With DFT (PBEsol), we obtain for (Sr, Ti) co-doped layered hexagonal AlN with 4.17% Sr and 4.17% Ti on the cation sites, layers held flat (stress-free, one quasi-random Al44Sr2Ti2N48 cell) (remark: not checked against measurements) an a-axis lattice constant of 3.346 angstrom and a c-axis length of 4.215 angstrom.